Simulation summary

## monoclinic HfO2, (Zr(Hf) + H(i)) complex, net spin 1 μB at charge 0 and 0 μB at charge -1, in a metastable form at charge 0
HSE06 hybrid DFT results
remark: one charge is never the lowest (negative U); such barriers missed their lab check, and real ones can be far lower
classical capture barrier from the configuration-coordinate curves (electron capture at charge 0): 0.21 eV
Marcus capture barrier (electron capture at charge 0): 0.22 eV

## alpha-quartz SiO2, Ir(i) center, net spin 0 μB at charge +3 and 1 μB at charge +2, in a metastable form at charge +2
DD-r²SCAN results
remark: a lower electronic state was found; an unsure charge correction; such barriers missed their lab check, and real ones can be far lower
classical capture barrier from the configuration-coordinate curves (hole capture at charge +2): 0.00 eV
Marcus capture barrier (hole capture at charge +2): 0.00 eV

## β-Ga2O3 (C2/m), interstitial C, net spin 0 μB at charge 0 and 1 μB at charge -1, in a metastable form at charge 0
r2SCAN meta-GGA results
remark: a lower electronic state was found; one vibration describes it poorly; such barriers missed their lab check, and real ones can be far lower
classical capture barrier from the configuration-coordinate curves (electron capture at charge 0): 1.92 eV

## alpha-Al2O3 (R-3c), Ir(i) center, net spin 0 μB at charge +3 and 1 μB at charge +2, in a metastable form at charge +3
r2SCAN meta-GGA results
remark: the same atoms are lower as another defect; the carrier changes its orbital on the way; from an extrapolated curve; such barriers missed their lab check, and real ones can be far lower
classical capture barrier from the configuration-coordinate curves (electron capture at charge +3): 0.59 eV

## 4H-SiC, V(C) center, on the quasi-cubic site of C, net spin 0 μB at charge 0 and 1 μB at charge -1
r2SCAN meta-GGA results
remark: a lower electronic state was found; one charge is never the lowest (negative U); the carrier changes its orbital on the way; from an extrapolated curve; such barriers missed their lab check, and real ones can be far lower
classical capture barrier from the configuration-coordinate curves (electron capture at charge 0): 0.03 eV

## InGaZnO4 (P2/m), vacancy of In next to a vacancy of O, with its cations ordered, on the In site with 6 O neighbours at a mean 2.19 Å and the O site with 3 In + 1 Zn neighbours at a mean 2.12 Å, net spin 1 μB at charge 0 and 0 μB at charge -1
HISS results
remark: from an extrapolated curve; such barriers missed their lab check, and real ones can be far lower
classical capture barrier from the configuration-coordinate curves (hole capture at charge -1): 0.04 eV

## AlN, (Y(Al) + V(Al)) complex, net spin 1 μB at charge -2 and 0 μB at charge -3, in a metastable form at charge -2
DD-r²SCAN results
remark: such barriers missed their lab check, and real ones can be far lower
classical capture barrier from the configuration-coordinate curves (electron capture at charge -2): 2.09 eV
Marcus capture barrier (electron capture at charge -2): 1.80 eV
Marcus capture barrier (hole capture at charge -3): 1.48 eV

## β-Si3N4 (P6_3/m), Au(Si) center, net spin 0 μB at charge -1 and 1 μB at charge -2, in a metastable form at charge -2
HISS results
remark: the spin is unsure; a lower electronic state was found; such barriers missed their lab check, and real ones can be far lower
classical capture barrier from the configuration-coordinate curves (hole capture at charge -2): 2.12 eV
Marcus capture barrier (hole capture at charge -2): 0.94 eV

## GaN, (Sn(Ga) + V(N)) complex, net spin 1 μB at charge +1 and 0 μB at charge 0
HISS results
remark: such barriers missed their lab check, and real ones can be far lower
classical capture barrier from the configuration-coordinate curves (electron capture at charge +1): 0.01 eV
Marcus capture barrier (electron capture at charge +1): 0.00 eV
Marcus capture barrier (hole capture at charge 0): 1.39 eV

## Ge, Rh(Ge) center, net spin 1 μB at charge 0 and 0 μB at charge -1
DD-r²SCAN results
remark: the carrier changes its orbital on the way; from an extrapolated curve; such barriers missed their lab check, and real ones can be far lower
classical capture barrier from the configuration-coordinate curves (electron capture at charge 0): 0.00 eV
classical capture barrier from the configuration-coordinate curves (hole capture at charge -1): 0.17 eV

## diamond cubic Si (Fd-3m), Al on Si's site next to a vacancy of Si, net spin 2 μB at charge -1 and 1 μB at charge -2
DD-r²SCAN results
remark: the spin is unsure; it has rearranged away from the named sites; from an extrapolated curve; such barriers missed their lab check, and real ones can be far lower
classical capture barrier from the configuration-coordinate curves (electron capture at charge -1): 0.01 eV

## hexagonal La2O3 (P-3m1), Zn on La's site, net spin 0 μB at charge -1 and 1 μB at charge -2
DD-r²SCAN results
remark: one charge is never the lowest (negative U); one vibration describes it poorly; from an extrapolated curve; such barriers missed their lab check, and real ones can be far lower
classical capture barrier from the configuration-coordinate curves (electron capture at charge -1): 0.14 eV
Marcus capture barrier (electron capture at charge -1): 0.13 eV

## InP, V(P) center, net spin 1 μB at charge 0 and 0 μB at charge -1
r2SCAN meta-GGA results
remark: one charge is never the lowest (negative U); from an extrapolated curve; such barriers missed their lab check, and real ones can be far lower
classical capture barrier from the configuration-coordinate curves (hole capture at charge -1): 0.22 eV

## monoclinic ZrO2, Si(Zr) center, net spin 1 μB at charge +1 and 0 μB at charge 0, in a metastable form at charge +1
r2SCAN meta-GGA results
remark: such barriers missed their lab check, and real ones can be far lower
classical capture barrier from the configuration-coordinate curves (electron capture at charge +1): 1.13 eV